DFT results

r2SCAN+U run on cubic Fe2 La2 O7 (space group Fd3̄m) finished: elastic constant (C44) = 33.6 GPa
r²SCAN run on TiTaNb (space group P3m1) finished: elastic constant (C14) = 6.1 GPa
r²SCAN run on tetragonal Co1 Ir1 Mn4 Si2 (space group P4̄m2) finished: elastic constant (C66) = 17.7 GPa
r²SCAN run on Sc3FePd2 (space group P4/mmm) finished: elastic constant (C11) = 135 GPa, elastic constant (C12) = 97.1 GPa, elastic constant (C33) = 150 GPa
r²SCAN run on monoclinic Ta1 Ti1 (space group P2₁/m) finished: elastic constant (C15) = -0.5 GPa, elastic constant (C35) = 7.4 GPa
r²SCAN run on monoclinic Ir1 Mn3 Sc2 (space group C2/m) finished: elastic constant (C11) = 167 GPa, elastic constant (C12) = 53.2 GPa, elastic constant (C13) = 67.1 GPa, elastic constant (C22) = 174 GPa, elastic constant (C23) = 52.7 GPa, elastic constant (C33) = 236 GPa
r²SCAN run on tetragonal Co1 Rh2 Sc3 (space group P4/mmm) finished: elastic constant (C33) = 181 GPa
r²SCAN run on orthorhombic Nb4 V1 W3 (space group Pmmm) finished: elastic constant (C55) = 41.7 GPa
r2SCAN+U run on triclinic Co1 Ir3 O12 Sr4 (space group P1̄) finished: elastic constant (C26) = -1.7 GPa
r²SCAN run on Zr2Ru4Ga3 (space group C2/m) finished: elastic constant (C44) = 21.3 GPa, elastic constant (C25) = -3.6 GPa
r2SCAN+rVV10 run on trigonal Cr1 Ga2 Te4 (space group P3̄m1) finished: elastic constant (C44) = 8.4 GPa
r²SCAN run on Hf8C2O (space group C2/m) finished: elastic constant (C66) = 32.6 GPa, elastic constant (C25) = 2.5 GPa, elastic constant (C35) = -4.4 GPa
r2SCAN+U run on triclinic Ag1 Fe1 O4 (space group P1̄) finished: elastic constant (C24) = 37.5 GPa, elastic constant (C25) = 1.8 GPa, elastic constant (C26) = 12.5 GPa, elastic constant (C34) = 40.4 GPa, elastic constant (C35) = -30.2 GPa, elastic constant (C36) = -8.5 GPa
r²SCAN run on monoclinic Al7 Ga2 V2 (space group C2/m) finished: elastic constant (C46) = 0.2 GPa
r²SCAN run on tetragonal Ge1 Pd2 Sb1 Sr1 (space group P4/nmm) finished: elastic constant (C44) = 19.5 GPa
r²SCAN run on tetragonal Ge2 Pd2 Y1 (space group P4/nmm) finished: elastic constant (C11) = 167 GPa, elastic constant (C12) = 86.7 GPa, elastic constant (C44) = 36.0 GPa
r²SCAN run on tetragonal Ca1 Cu2 Ga2 (space group P4/nmm) finished: elastic constant (C12) = 27.8 GPa, elastic constant (C33) = 98.9 GPa
r²SCAN run on HfZr2Ni2Pd2Sb4 (space group Pm) finished: elastic constant (C55) = 35.6 GPa, elastic constant (C15) = 1.3 GPa, elastic constant (C25) = -12.6 GPa, elastic constant (C35) = 1.0 GPa
r²SCAN run on orthorhombic Mg1 Y1 Zn3 (space group Cmcm) finished: elastic constant (C66) = 16.5 GPa
r2SCAN+rVV10 run on orthorhombic Ba2 Bi4 Cd3 (space group Cmce) finished: elastic constant (C55) = 12.0 GPa
r²SCAN run on orthorhombic Ca2 Nb1 O4 (space group Pbam) finished: elastic constant (C44) = 85.1 GPa, elastic constant (C55) = 42.0 GPa, elastic constant (C66) = 90.9 GPa
r²SCAN run on tetragonal As2 Ba1 Pd4 Sb1 (space group P4/mmm) finished: elastic constant (C44) = 18.2 GPa
r²SCAN run on BaPd2BiAs (space group P21/m) finished: elastic constant (C12) = 47.1 GPa, elastic constant (C22) = 121 GPa
r²SCAN run on tetragonal Ba2 Cu3 Ge4 Pd1 (space group P4̄m2) finished: elastic constant (C44) = 34.5 GPa